Computed values

PET-MAD-S 1.6 (machine-learned potential) gives Zn4HgS5 (#160) a formation energy of -0.84 eV/atom.